DFT results

Q: What does MEAM (force field) give for MnFe3 [R-3m]?
A: The single-crystal elastic constant C44 is 66.73 GPa, the Voigt-Reuss-Hill Poisson ratio ν_VRH is 0.291, the longitudinal sound speed in the polycrystalline material is 5.910 km/s, the transverse sound velocity vt of the polycrystalline aggregate is 3.208 km/s and the θD^el is 467.1 K.

Q: What does MACE-MPA-0 (machine-learned potential) give for hexagonal Ir₂Cu₃Al₃ [P6̄m2]?
A: The single-crystal elastic constant C44 is 28.67 GPa.

Task: estimate the PET-OMat-S (machine-learned potential) result for rhombohedral NiPtF₆ [R3̄].
Answer: single-crystal elastic constant C44 42.84 GPa

Task: estimate the PET-OMAD-S (machine-learned potential) result for tetragonal In₃PAs₂ [I4̄m2].
Answer: single-crystal elastic constant C44 35.86 GPa, Voigt-Reuss-Hill Poisson ratio ν_VRH 0.293, Vickers hardness (empirical model) 4.047 GPa, longitudinal sound speed in the polycrystalline material 4.147 km/s, transverse sound velocity vt of the polycrystalline aggregate 2.242 km/s and θD^el 247.5 K